Simulation summary

At the r2SCAN+rVV10 level, the reaction Hf(NMe2)4 → C8H23HfN4* + H* (by C-H scission; Hf(NMe2)4 = tetrakis(dimethylamido)hafnium) on clean NiSi(010) (Pnma setting, b the shortest axis) (1.13 nm² supercell) (remark: crowded by its periodic images; the slab has a lower form) shows a C–H separation at the saddle point for the bond that breaks of 1.66 Å and a lower limit of the transition-state imaginary frequency of 864 cm^-1.